{"formula": "Zr2GaC", "sg": "R-3m", "xc": "PBEsol", "average volume per atom [Å3/atom]": 16.5}